| Formula | Case | Functional | Remark | Thermochemical threshold energy at 0 K [eV] |
|---|---|---|---|---|
| dissociation of an isolated SeH(NH2) molecule into Se(NH2) and H⁻ upon capture of a free electron | - | CCSD(T)//ωB97X-D3(BJ) | not checked against measurements | 2.11 |
| dissociation of an isolated SiCl3I molecule into SiCl3 and I⁻ upon capture of a free electron | - | ωB97M-V//ωB97X-D3(BJ) | not checked against measurements | 0.15 |
| the gas-phase dissociative electron attachment e⁻ + PH2(SMe) → PH(SMe) + H⁻ | - | PBE0-D3(BJ)//ωB97X-D3(BJ) | not checked against measurements | 2.41 |
| gas-phase RuH(PF3)3⁺ production via e⁻ + RuH(PF3)4 → RuH(PF3)3⁺ + PF3 + 2e⁻ | - | r2SCAN-D4//ωB97X-D3(BJ) | not checked against measurements | 9.14 |
| the gas-phase dissociative electron attachment e⁻ + 2-C5F8 → CF3CCCF2CF2 + F⁻ | parent molecule: octafluoro-2-pentyne | r2SCAN-D4//ωB97X-D3(BJ) | not checked against measurements | 1.88 |
| gas-phase dissociative electron attachment e⁻ + BH2(NMe2) → BH2 + NMe2⁻ | - | PBE0-D3(BJ)//ωB97X-D3(BJ) | not checked against measurements | 5.12 |
| gas-phase dissociative ionization e⁻ + nPrCOOH → CH3CH2CH2CO + OH⁺ + 2 e⁻ | parent molecule: butyric acid | PBE0-D3(BJ)//ωB97X-D3(BJ) | - | 17.55 |
| gas-phase dissociative ionization e⁻ + c-C5F10 → C5F9⁺ (SMILES F[C]1C(F)(F)C(F)(F)C(F)(F)C1(F)F) + F + 2 e⁻ | parent molecule: decafluorocyclopentane | PBE0-D3(BJ)//ωB97X-D3(BJ) | - | 14.71 |
| gas-phase dissociative ionization e⁻ + nacnac → CH3NCCHC(CH3)NCH3⁺ + CH3 + 2 e⁻ | parent molecule: the neutral radical of the N,N'-dimethyl-2,4-pentanediiminato ligand | ωB97M-V//ωB97X-D3(BJ) | not checked against measurements | 8.99 |
| gas-phase dissociative ionization e⁻ + Si(vinyl)F2 → Si(vinyl)F⁺ + F + 2 e⁻ | - | PBE0-D3(BJ)//ωB97X-D3(BJ) | not checked against measurements | 13.62 |
| the gas-phase dissociative ionization e⁻ + AlCl2Br → AlCl2⁺ + Br + 2 e⁻ | - | CCSD(T)//ωB97X-D3(BJ) | not checked against measurements | 12.07 |
| the gas-phase dissociative ionization e⁻ + IrCp(OH2) → IrCp⁺ + H2O + 2 e⁻ | - | r2SCAN-D4//ωB97X-D3(BJ) | not checked against measurements; a ground state's spin is unsure | 7.53 |
| gas-phase dissociative electron attachment e⁻ + Si(NMe2)(OH) → Si(OH)⁻ + NMe2 | - | r2SCAN-D4//ωB97X-D3(BJ) | not checked against measurements | 3.20 |
| gas-phase dissociative ionization e⁻ + MoCpBr2 → MoCpBr + Br⁺ + 2 e⁻ | - | r2SCAN-D4//ωB97X-D3(BJ) | not checked against measurements | 15.33 |
| gas-phase dissociative electron attachment e⁻ + Nb(NMe2)5 → Nb(NMe2)4 + NMe2⁻ | - | r2SCAN-D4//ωB97X-D3(BJ) | not checked against measurements | 1.72 |
| GeH3 + F⁺ + 2e⁻ channel in the electron ionization of gas-phase GeH3F | - | ωB97M-V//ωB97X-D3(BJ) | not checked against measurements | 22.75 |